DFT results

compound & system & theory & remark & result \\
\hline
the reaction SiBrCl* → SiCl* + Br* on Sc/Si-terminated ScSi(010) (axes c < a < b) & - & rev-vdW-DF2 & this method missed its lab check; the saddle is mainly another motion than the bond's breaking & forward barrier E$_a$,fwd, referenced to the adsorbed reactant 0.00 eV \\
CH$_3$N(CH)CH$_3$* → CH$_3$N(CH)CH$_2$* + H* on Al/Ru-terminated RuAl(110) & - & optB88-vdW//rev-vdW-DF2 & the same calculation in rev-vdW-DF2 missed its lab check & forward barrier E$_a$,fwd, referenced to the adsorbed reactant 0.74 eV \\
splitting of AlH(CH$_3$)$_2$* into AlH(CH$_3$)* and CH$_3$* on the Ni$_2$Al$_3$(10-11) surface with aluminum as the outermost layer & - & optB88-vdW//rev-vdW-DF2 & the same calculation in rev-vdW-DF2 missed its lab check & forward barrier E$_a$,fwd, referenced to the adsorbed reactant 0.27 eV; energy of the activated complex relative to the reactant in the gas phase -1.63 eV \\
the reaction SiH3N(CH3)2* → N(CH3)2* + SiH3* on Si-terminated CoSi2(111) precovered with 16.1 Si per nm² & 1.12 nm² cell & r2SCAN+rVV10//rev-vdW-DF2 & the same calculation in rev-vdW-DF2 missed its lab check on clean surfaces' barriers & forward barrier E$_a$,fwd, referenced to the adsorbed reactant 0.43 eV; energy of the activated complex relative to the reactant in the gas phase -0.57 eV \\
reaction Ir(C2H4)(Cp)* → Ir(C2H4)* + (Cp)* on Ir(100) & - & rev-vdW-DF2 & this method missed its lab check; an adsorbate's ring lies on the surface, and has nearly left its metal & forward barrier E$_a$,fwd, referenced to the adsorbed reactant 0.67 eV \\
cyclo[C(CO)CHCHCHCH]* + * → cyclo[C(CO)CCHCHCH]* + H* over Pt(111) & - & r2SCAN+rVV10//rev-vdW-DF2 & the same calculation in rev-vdW-DF2 missed its lab check & forward barrier E$_a$,fwd, referenced to the adsorbed reactant 1.34 eV; energy of the activated complex relative to the reactant in the gas phase -2.43 eV \\
RuOF$_4$(ads) → RuOF$_3$(ads) + F(ads) on Ru(0001) at a F precoverage of 11.8 nm⁻² & 1.02 nm² cell & r2SCAN+rVV10//rev-vdW-DF2 & the same calculation in rev-vdW-DF2 missed its lab check on clean surfaces' barriers & forward barrier E$_a$,fwd, referenced to the adsorbed reactant 0.35 eV; energy of the activated complex relative to the reactant in the gas phase -0.01 eV \\
Ta(CH$_3$)$_2$(NH$_2$)Cl$_2$* → Ta(CH$_3$)$_2$(NH)Cl$_2$* + H* on the N-terminated ε-TaN(10-11) surface & - & RPBE//rev-vdW-DF2 & a bond is so stretched that an adsorbate may be little more than its pieces; the barrier may be far too high, as the path may not begin at the reactant's lowest pose & forward barrier E$_a$,fwd, referenced to the adsorbed reactant 1.18 eV \\
the reaction SiF4* → SiF3* + F* on Si-terminated TaSi2(10-12) precovered with 3.9 Cl per nm² & 1.53 nm² cell & r2SCAN+rVV10//rev-vdW-DF2 & the same calculation in rev-vdW-DF2 missed its lab check on clean surfaces' barriers & forward barrier E$_a$,fwd, referenced to the adsorbed reactant 0.53 eV; reverse activation barrier from the separately adsorbed products 1.01 eV; energy of the activated complex relative to the reactant in the gas phase 0.21 eV; E$_{TS}$(covered) − E$_{TS}$(clean), both relative to the gas phase -0.19 eV \\
the reaction SiH2Cl2* → SiHCl2* + H* on Si-terminated NbSi2(10-12) precovered with 6.5 Br per nm² & 1.53 nm² cell & r2SCAN+rVV10//rev-vdW-DF2 & the same calculation in rev-vdW-DF2 missed its lab check on clean surfaces' barriers; the surface itself rearranges; an adsorbed state may be short-lived; the layer rearranges into a higher form than its reference, and a lower one may exist & forward barrier E$_a$,fwd, referenced to the adsorbed reactant 1.31 eV \\
reaction Al(N(CH$_3$)$_2$)3Cl* → Al(N(CH$_3$)$_2$)3* + Cl* on Al/Cu-terminated η2-CuAl(001) (axes b < c < a) & - & RPBE//rev-vdW-DF2 & - & forward barrier E$_a$,fwd, referenced to the adsorbed reactant 0.80 eV \\
the reaction Cu(Me-amd)* → Cu* + Me-amd* on Al-terminated θ-CuAl2(001) precovered with 2.2 Me-amd per nm² & 1.83 nm² cell, Me-amd: N,N'-dimethylacetamidinate & rev-vdW-DF2 & this method missed its lab check on clean surfaces' barriers; the surface itself rearranges; it may split as it lands; the layer has a lower arrangement that the search missed; the saddle has no imaginary mode on a rigid slab & forward barrier E$_a$,fwd, referenced to the adsorbed reactant 0.04 eV \\